First-principles data

At the DFT (r2SCAN) level, AuCaSi (Pnma, #62) shows a mean atomic volume of 20 Å³ per atom.